Simulation summary

In₂MnCd₄Te₈ (I4̄m2, tetragonal) was studied in r²SCAN+rVV10, where its elongation of the equilibrium shape equals 1, its flatness of the equilibrium shape equals 1.002, its share of the equilibrium shape on its main form of face equals 66 %, its mean surface energy of the equilibrium shape equals 0.37 J/m², its formation energy of a 5 nm particle equals -0.385 eV per atom and its sphericity of the equilibrium shape equals 0.90.
Within r²SCAN+rVV10, TlBS₂ (R3̄m, rhombohedral) is found to have an elongation of the equilibrium shape of 1, a flatness of the equilibrium shape of 1.38, a share of the equilibrium shape on its main form of face of 41 %, a mean surface energy of the equilibrium shape of 0.309 J/m², a formation energy of a 5 nm particle of -0.504 eV per atom and a sphericity of the equilibrium shape of 0.91.
Hf₂YN₃ (P3̄m1, trigonal) was studied in r²SCAN+rVV10, where its elongation of the equilibrium shape equals 1, its flatness of the equilibrium shape equals 1.006, its mean surface energy of the equilibrium shape equals 1.89 J/m², its formation energy of a 5 nm particle equals -1.823 eV per atom and its sphericity of the equilibrium shape equals 0.85.
Within DFT (r2SCAN), GaCo₆Fe₅ (Immm, orthorhombic) is found to have an elongation of the equilibrium shape of 1.021, a flatness of the equilibrium shape of 1.03, a mean surface energy of the equilibrium shape of 2.63 J/m², a formation energy of a 5 nm particle of 0.001 eV per atom and a sphericity of the equilibrium shape of 0.96.
VTe₂ (C2/m, monoclinic) was studied in r²SCAN+rVV10, where its elongation of the equilibrium shape equals 1.05, its flatness of the equilibrium shape equals 2.39, its share of the equilibrium shape on its main form of face equals 51 %, its mean surface energy of the equilibrium shape equals 0.37 J/m², its formation energy of a 5 nm particle equals -0.359 eV per atom and its sphericity of the equilibrium shape equals 0.80.
Within r²SCAN+rVV10, Sc₅PS₄ (Immm, orthorhombic) is found to have an elongation of the equilibrium shape of 1, a flatness of the equilibrium shape of 1.001, a mean surface energy of the equilibrium shape of 0.87 J/m², a formation energy of a 5 nm particle of -1.949 eV per atom and a sphericity of the equilibrium shape of 0.81.
Within r²SCAN+rVV10, AgNbO3 (Cmcm) (remark: with most of the surface rearranged) is found to have an elongation of the equilibrium shape of 1.091, a flatness of the equilibrium shape of 1.11, a share of the equilibrium shape on its main form of face of 36 %, a mean surface energy of the equilibrium shape of 1.14 J/m², a formation energy of a 5 nm particle of -2.005 eV per atom and a sphericity of the equilibrium shape of 0.95.
Sc₅BiTe₄ (Immm, orthorhombic) was studied in DFT (r2SCAN), where its elongation of the equilibrium shape equals 1, its flatness of the equilibrium shape equals 1.007, its mean surface energy of the equilibrium shape equals 0.43 J/m² and its formation energy of a 5 nm particle equals -1.085 eV per atom.
GaTa₃Si (Cmmm, orthorhombic) was studied in DFT (r2SCAN), where its elongation of the equilibrium shape equals 1.01, its flatness of the equilibrium shape equals 1.01, its mean surface energy of the equilibrium shape equals 2.465 J/m², its formation energy of a 5 nm particle equals -0.212 eV per atom and its sphericity of the equilibrium shape equals 0.95.
Hf₅Ge₃ (P6₃/mcm, hexagonal) was studied in DFT (r2SCAN), where its elongation of the equilibrium shape equals 1, its flatness of the equilibrium shape equals 1.1, its share of the equilibrium shape on its main form of face equals 34 %, its mean surface energy of the equilibrium shape equals 1.921 J/m², its formation energy of a 5 nm particle equals -0.451 eV per atom and its sphericity of the equilibrium shape equals 0.96.
ZnTe was studied in r²SCAN+rVV10, where its elongation of the equilibrium shape equals 1, its flatness of the equilibrium shape equals 1, its share of the equilibrium shape on its main form of face equals 98 %, its mean surface energy of the equilibrium shape equals 0.447 J/m², its formation energy of a 5 nm particle equals -0.431 eV per atom and its sphericity of the equilibrium shape equals 0.91. Measurements on ZnTe (F-43m) find a surface energy of 0.56 J/m² ((110) face, fracture energy, fracture experiments).
Within r²SCAN+U+rVV10, In₂Mn₃Cl₈ (C2/m, monoclinic) is found to have an elongation of the equilibrium shape of 1.106, a flatness of the equilibrium shape of 2.02, a share of the equilibrium shape on its main form of face of 44 %, a mean surface energy of the equilibrium shape of 0.18 J/m², a formation energy of a 5 nm particle of -1.352 eV per atom and a sphericity of the equilibrium shape of 0.85.
Within DFT (r2SCAN), GaTa₅B₂ (I4/mcm, tetragonal) is found to have an elongation of the equilibrium shape of 1, a flatness of the equilibrium shape of 1.08, a share of the equilibrium shape on its main form of face of 34 %, a mean surface energy of the equilibrium shape of 2.97 J/m², a formation energy of a 5 nm particle of -0.246 eV per atom and a sphericity of the equilibrium shape of 0.97.
MgGaF5 (C2221) was studied in DFT (r2SCAN), where its elongation of the equilibrium shape equals 1.04, its flatness of the equilibrium shape equals 1.09, its share of the equilibrium shape on its main form of face equals 27 %, its mean surface energy of the equilibrium shape equals 0.793 J/m², its formation energy of a 5 nm particle equals -3.217 eV per atom and its sphericity of the equilibrium shape equals 0.95.
Within r²SCAN+rVV10, Nb5Se2 (I4/mmm) is found to have an elongation of the equilibrium shape of 1, a flatness of the equilibrium shape of 5.71, a share of the equilibrium shape on its main form of face of 75 %, a mean surface energy of the equilibrium shape of 0.634 J/m², a formation energy of a 5 nm particle of -0.378 eV per atom and a sphericity of the equilibrium shape of 0.59.
tau-Co₂₁V₂B₆ was studied in DFT (r2SCAN), where its elongation of the equilibrium shape equals 1, its flatness of the equilibrium shape equals 1, its mean surface energy of the equilibrium shape equals 2.778 J/m², its formation energy of a 5 nm particle equals 0.036 eV per atom and its sphericity of the equilibrium shape equals 0.98.